First-principles data

| formula | case | method | remark | shortest distance from the molecule's Cl to an inhibitor's O [Å] | height of the precursor's Mo above the undisturbed layer's top heavy atom [Å] | net Bader charge of the adsorbed molecule [e] |
|---|---|---|---|---|---|---|
| amorphous SiO2 film surface with an areal OH density of 4.1/nm² | MoCl5 adsorbed on a full inhibitor layer of pinacolborane (bound by HBpin + H* → BC6H12O2* + H2; 2.8 per nm²), supercell area of 1.45 nm² | r²SCAN+rVV10 | one patch of a glass that a learned potential made; the reference layer relaxed to a lower form; the slab has a lower form | 3.04 | 0.7 | -0.02 |